Simulation summary

We ran HSE06+D3(BJ) on a substitutional Hf impurity at the Ta site (HfTa) in 2Ha-TaSe₂ (1 of 8 replaced) (remark: doubtful: the cells may differ in a second way, such as a distortion that only some of them made, so their differences needn't come from the stated change) and found that its mean density of states in a window of roughly ±0.4 eV centred on E_F is 0.367 states/eV per atom.